Calculated properties

crystal	symmetry	system	method	remark	result
Ge₄PbC₃	P3m1	-	LAK	-	average DOS within approximately ±0.2 eV of the Fermi level 0.205 states/eV per atom
Fe5Ga	Cmmm	+1.6% biaxial strain in the (001) plane, other dimensions held	WC	-	average DOS within approximately ±0.2 eV of the Fermi level 0.832 states/eV per atom; spin polarisation of the electronic states near the Fermi level -22.58 %; highest spin magnetic moment among all atomic sites 2.397 μB
Nb₃Te₂	I4/mmm	+1% (001) biaxial strain	HSE06+D3(BJ)	-	average DOS within approximately ±0.2 eV of the Fermi level 0.412 states/eV per atom; energy difference ΔE with respect to the unstrained lattice 4.364 meV per atom; average in-plane stress (σ_xx + σ_yy)/2 (tensile > 0) 3.407 GPa
ordered ScSi₀.₅Ge₀.₅	Amm2	+2.25% shear, axes [010] and [001]	hybrid DFT (HSE06)	-	average DOS within approximately ±0.2 eV of the Fermi level 0.392 states/eV per atom; Fermi velocity averaged over the Fermi surface 5.716 10⁵ m/s; energy difference ΔE with respect to the unstrained lattice 1.686 meV per atom; shear component of the stress tensor 1.322 GPa
LaSc₂InN₄	P4/mmm	using the YSc₂InN₄ cell parameters	mTASK	-	average DOS within approximately ±0.2 eV of the Fermi level 0.060 states/eV per atom
Zr₄PdAg	Cmmm	-	rMS-RPBEl	-	average DOS within approximately ±0.2 eV of the Fermi level 0.589 states/eV per atom
Be	P6₃/mmc	+5.4% shear, axes [0001] and [11-20]	revTPSS	-	average DOS within approximately ±0.2 eV of the Fermi level 0.070 states/eV per atom; unscreened plasma energy averaged over polarisation directions 5.814 eV; (ρλ)_avg over directions 18.54 10⁻¹⁶ Ω m²; energy difference ΔE with respect to the unstrained lattice 12.48 meV per atom; shear component of the stress tensor 9.290 GPa
Nb₂Pd	P4/nmm	-	TPSS	-	average DOS within approximately ±0.2 eV of the Fermi level 0.846 states/eV per atom
NbW2AlN4	P3m1	-	DFT (r2SCAN)	-	average DOS within approximately ±0.2 eV of the Fermi level 0.381 states/eV per atom
ZnPdCuSn	I-4m2	-	rev-vdW-DF2	-	average DOS within approximately ±0.2 eV of the Fermi level 0.329 states/eV per atom; Fermi velocity averaged over the Fermi surface 7.405 10⁵ m/s
WPtCuZn	F-43m	-	DFT (r2SCAN)	-	average DOS within approximately ±0.2 eV of the Fermi level 0.767 states/eV per atom; Fermi velocity averaged over the Fermi surface 3.325 10⁵ m/s; unscreened plasma energy averaged over polarisation directions 4.486 eV; (ρλ)_avg over directions 9.919 10⁻¹⁶ Ω m²
SrAl₂GaGe	Imm2	-	r²SCAN+rVV10	-	average DOS within approximately ±0.2 eV of the Fermi level 0.296 states/eV per atom
ZrAgAl	I4mm	-	DFT (r2SCAN)	-	average DOS within approximately ±0.2 eV of the Fermi level 0.432 states/eV per atom; Fermi velocity averaged over the Fermi surface 4.903 10⁵ m/s; unscreened plasma energy averaged over polarisation directions 4.201 eV; in-plane Drude plasma frequency 4.395 eV; intraband plasma frequency ω_p (E ∥ c) 3.784 eV; (ρλ)_avg over directions 16.05 10⁻¹⁶ Ω m²
CoSi	Pnma	+2.4% (001) biaxial strain	SG4	-	average DOS within approximately ±0.2 eV of the Fermi level 0.729 states/eV per atom; energy difference ΔE with respect to the unstrained lattice 13.76 meV per atom; average in-plane stress (σ_xx + σ_yy)/2 (tensile > 0) 7.877 GPa
HfAu2Mg	P4/mmm	-	r²SCAN-L	-	average DOS within approximately ±0.2 eV of the Fermi level 0.706 states/eV per atom; Fermi velocity averaged over the Fermi surface 5.029 10⁵ m/s
SrEuCu₂As₂	P-3m1	using the SrCaCu₂As₂ cell parameters	DFT (r2SCAN)	-	average DOS within approximately ±0.2 eV of the Fermi level 0.526 states/eV per atom; spin polarisation of the electronic states near the Fermi level 98.14 %; highest spin magnetic moment among all atomic sites 6.863 μB
LiRh2Al	Fm-3m	-	DFT (r2SCAN)	-	average DOS within approximately ±0.2 eV of the Fermi level 0.581 states/eV per atom; Fermi velocity averaged over the Fermi surface 6.320 10⁵ m/s
CaF2-type CoSi₂	-	-	rVV10	-	average DOS within approximately ±0.2 eV of the Fermi level 0.363 states/eV per atom; Fermi velocity averaged over the Fermi surface 7.220 10⁵ m/s
ZrTaSnS₆	P3m1	-	TM	-	average DOS within approximately ±0.2 eV of the Fermi level 0.288 states/eV per atom
WCo	Pmma	+1.5% (001) biaxial strain	r²SCAN+rVV10	-	average DOS within approximately ±0.2 eV of the Fermi level 0.824 states/eV per atom; Fermi velocity averaged over the Fermi surface 3.909 10⁵ m/s; energy difference ΔE with respect to the unstrained lattice 9.942 meV per atom; average in-plane stress (σ_xx + σ_yy)/2 (tensile > 0) 8.344 GPa
Sn₂GePb₅	Cmm2	+2% (001) biaxial strain	AM05	-	average DOS within approximately ±0.2 eV of the Fermi level 0.233 states/eV per atom; energy difference ΔE with respect to the unstrained lattice 3.373 meV per atom; average in-plane stress (σ_xx + σ_yy)/2 (tensile > 0) 0.724 GPa
BaZrP₂	R-3m	-	DFT-PBEsol	-	average DOS within approximately ±0.2 eV of the Fermi level 0.196 states/eV per atom; Fermi velocity averaged over the Fermi surface 5.458 10⁵ m/s
VFe₂Cu	I-4m2	using the VCuPd₂ cell parameters	DFT-PBEsol	doubtful	average DOS within approximately ±0.2 eV of the Fermi level 0.902 states/eV per atom; Fermi velocity averaged over the Fermi surface 2.343 10⁵ m/s; spin polarisation of the electronic states near the Fermi level -57.28 %; highest spin magnetic moment among all atomic sites 2.320 μB
CuAl2-type Ta₂Ni	-	-3% (001) biaxial strain	r²SCAN+SOC	-	average DOS within approximately ±0.2 eV of the Fermi level 0.952 states/eV per atom; energy difference ΔE with respect to the unstrained lattice 42.09 meV per atom; average in-plane stress (σ_xx + σ_yy)/2 (tensile > 0) -14.78 GPa